Calculated properties

PBEsol gives Tl4NiPtBr8 (I4/mmm) a mixing energy relative to Tl2PtBr4 and Tl2NiBr4 in the P4/mmm structure of -0.651 meV/atom.